Q: What does r2SCAN+rVV10 give for Rb3Ga4SbBr12 (space group I23)?
A: The E_f is -1.23 eV/atom.

Task: estimate the r2SCAN meta-GGA result for Ba3WO5Cl2 (space group Imm2).
Answer: E_f -2.90 eV/atom

Q: What does r2SCAN+rVV10 give for BaPb3S4 (space group R3m)?
A: The E_f is -1.10 eV/atom.

Q: What does r2SCAN+rVV10 give for TaOF3 (space group Cmcm)?
A: The E_f is -3.37 eV/atom.

Task: estimate the r2SCAN+rVV10 result for PtRhSe2I2 (space group P2/m).
Answer: E_f -0.31 eV/atom

Task: estimate the r2SCAN meta-GGA result for Ni2CuBe2Si (space group P-3m1).
Answer: E_f -0.36 eV/atom

Q: What does r2SCAN meta-GGA give for La2NBr (space group P63/mmc)?
A: The E_f is -1.67 eV/atom.

Task: estimate the r2SCAN meta-GGA result for CaIrGe2 (space group Immm).
Answer: E_f -0.65 eV/atom

Q: What does r2SCAN+rVV10 give for PtPbBi (space group P213)?
A: The E_f is -0.19 eV/atom.

Q: What does rev-vdW-DF2 give for CsHI2 (space group I4/mcm)?
A: The E_f is -0.79 eV/atom.

Q: What does r2SCAN meta-GGA give for Tl3PbSe4 (space group Pm-3m)?
A: The E_f is -0.41 eV/atom.

Q: What does rev-vdW-DF2 give for Rb3ReNCl5 (space group P1)?
A: The E_f is -1.43 eV/atom.

Q: What does GGA-PBEsol give for SrLaAl4 (space group R-3m)?
A: The E_f is -0.39 eV/atom.

Q: What does HSE06 hybrid DFT give for HgInAlS4 (space group I-4)?
A: The E_f is -0.77 eV/atom.

Task: estimate the r2SCAN meta-GGA result for CsGaO2 (space group Imma).
Answer: E_f -1.97 eV/atom

Q: What does r2SCAN+rVV10 give for CsCu2Cl3 (space group Cmcm)?
A: The E_f is -1.21 eV/atom.

Q: What does r2SCAN meta-GGA give for CsZn(CO3)F (space group P3)?
A: The E_f is -1.97 eV/atom.

Q: What does r2SCAN+rVV10 give for PbHfCl6 (space group P-31c)?
A: The E_f is -1.89 eV/atom.

Q: What does r2SCAN meta-GGA give for Be2PN3 (space group Imm2)?
A: The E_f is -1.15 eV/atom.

Q: What does r2SCAN meta-GGA give for Cs2Pb2O3 (space group I213)?
A: The E_f is -1.39 eV/atom.

Task: estimate the r2SCAN meta-GGA result for RbCdAs3O6 (space group Pbcm).
Answer: E_f -1.39 eV/atom

Q: What does GGA-PBE give for NaNi2Ge2 (space group I4/mmm)?
A: The E_f is -0.23 eV/atom.

Q: What does r2SCAN meta-GGA give for AgCd4P3 (space group I-4m2)?
A: The E_f is -0.02 eV/atom.

Q: What does r2SCAN meta-GGA give for SnTeF6 (space group Fdd2)?
A: The E_f is -2.28 eV/atom.

Q: What does r2SCAN meta-GGA give for Ni2PdAl2 (space group I4/mmm)?
A: The E_f is -0.64 eV/atom.

Task: estimate the r2SCAN meta-GGA result for NaCu5V2S8 (space group I-4m2).
Answer: E_f -0.76 eV/atom

Q: What does GGA-PBEsol give for Li2IrSi (space group F-43m)?
A: The E_f is -0.53 eV/atom.

Task: estimate the r2SCAN+rVV10 result for TlSbSe2 (space group P63mc).
Answer: E_f -0.38 eV/atom

Task: estimate the GGA-PBEsol result for NbGeSb (space group P4/nmm).
Answer: E_f -0.41 eV/atom

Task: estimate the r2SCAN meta-GGA result for CaCu2P2 (space group P-3m1).
Answer: E_f -0.58 eV/atom

Q: What does r2SCAN meta-GGA give for Os2NbGa (space group Fm-3m)?
A: The E_f is -0.31 eV/atom.

Q: What does r2SCAN meta-GGA give for RbK2Au3P2 (space group R-3m)?
A: The E_f is -0.59 eV/atom.